Calculated properties

We ran r2SCAN+rVV10 on antifluorite K2S(111) with a tetragonal MoSi2(110) overlayer (remark: this method failed a lab check: work of separation) and found that its work of separation is 0.34 J/m².
When bcc Mo(110) with a cubic SrPd2(110) overlayer is calculated with r2SCAN+rVV10, the work of separation is 3.29 J/m², the shortest distance across is 2.49 Å and the contact potential is -0.85 eV.
We ran r2SCAN on 6H-SiC(0001) covered by LaZn5 and found that its interface energy is 1.72 J/m².
When Sr(001) on TaN-ended TaN(0001) (ε-TaN structure) is calculated with r2SCAN+rVV10, the spacing is 1.89 Å.
We ran r2SCAN on Rh3Ru/a-ZrO2 (remark: a learned potential made the glass; this method failed a lab check: effective work function on HfO₂) and found that its effective work function is 4.644 eV.
When CdSb-type ZnAs(100) with a TiSi2(021) (Cmcm) overlayer is calculated with r2SCAN+rVV10, the shortest distance across is 2.32 Å and the interface dipole is -0.05 eV.
When Fm-3m ThP(100) on Fm-3m RbF(100) is calculated with r2SCAN+rVV10, the shortest distance across is 2.73 Å and the interface dipole is 3.07 eV.
We ran r2SCAN+rVV10 on a film of W(110) on HfN(110) and found that its work of separation is 4.34 J/m², its work of adhesion (at most twice the metal's surface energy) is 4.34 J/m², its contact angle is 84 degrees and its spacing is 2.23 Å.